First-principles data

Zr4Cu6AlGa (space group Fmm2) was studied in r²SCAN-L (remark: doubtful: it includes the strain energy of another functional's geometry), where its excess enthalpy over a mechanical mixture of Fmmm Zr2Cu3Ga and Fmmm Zr2Cu3Al equals 0.873 meV/atom.